According to DFT-LDA, ZrSiO4 (zirconium silicate) (space group I-4m2) has a hole mass (harmonic mean over directions) of 6.915 m_e. At the DFT (PBEsol) level, GeO5W (space group I4mm) (remark: doubtful) shows a hole mass (harmonic mean over directions) of 1.401 m_e. At the DFT-LDA level, aluminum indium nitride (Al5InN6) (space group P4/mmm) shows a hole mass (harmonic mean over directions) of 0.439 m_e. According to DFT (PBEsol), Rb2KInF6 (space group Fm-3m) (+2.4% biaxial strain in the (001) plane) has a hole mass (harmonic mean over directions) of 2.221 m_e, an energy relative to the unstrained cell of 4.448 meV/atom and a mean in-plane stress, positive in tension of 1.823 GPa. At the PBE+D3(BJ) level, Cs2AgInCl6 (space group Fm-3m) (on the lattice of Cs2AgInBr6) (remark: doubtful) shows a hole mass (harmonic mean over directions) of 0.846 m_e. At the DFT (PBE) level, tin hafnium oxide (SnHfO4) (space group P-421m) shows a hole mass (harmonic mean over directions) of 1.768 m_e. At the AM05 level, ordered Cs0.5Rb0.5Cl (space group P4/mmm) (remark: doubtful) shows a hole mass (harmonic mean over directions) of 1.863 m_e. At the DFT (PBEsol) level, lead strontium hafnium oxide (PbSrHf2O6) (space group Fm-3m) (remark: doubtful) shows a hole mass (harmonic mean over directions) of 1.448 m_e. According to DFT-LDA, ordered MoS1.5Se0.5 (space group P3m1) (applied [11-20]–[0001] shear of +2.4%) has a hole mass (harmonic mean over directions) of 0.795 m_e, an energy relative to the unstrained cell of 0.646 meV/atom and a shear stress of 0.483 GPa. At the DFT (PBEsol) level, pre-perovskite lead titanate (-1% isotropic strain within the (110) plane) shows a hole mass (harmonic mean over directions) of 1.188 m_e, an energy relative to the unstrained cell of 1.970 meV/atom and a mean in-plane stress, positive in tension of -1.941 GPa. At the DFT (PBEsol) level, ordered Ba0.5Sr0.5Cl2 (space group P4/mmm) (remark: doubtful) shows a hole mass (harmonic mean over directions) of 1.058 m_e. According to DFT (PBEsol), yttrium lutetium scandium oxide (YLu2ScO6) (space group R3) (+1% isotropic strain within the (11-20) plane) (remark: doubtful) has a hole mass (harmonic mean over directions) of 1.211 m_e. At the DFT (PBEsol) level, olivine-type CdLiO4P (-0.75% axial strain in the [100] direction) (remark: doubtful) shows a hole mass (harmonic mean over directions) of 2.401 m_e. At the DFT (PBEsol) level, yttrium lutetium aluminum oxide (YLuAl2O6) (space group P-3m1) (+1.2% axial strain in the [0001] direction) shows a hole mass (harmonic mean over directions) of 1.235 m_e, an energy relative to the unstrained cell of 0.847 meV/atom and a uniaxial stress, positive in tension of 2.075 GPa. According to optB86b-vdW, ScGe2SbTe5 (space group P3m1) has a hole mass (harmonic mean over directions) of 0.165 m_e. According to r2SCAN meta-GGA, BaMgMoO8W (space group I-4) (remark: doubtful) has a hole mass (harmonic mean over directions) of 1.971 m_e.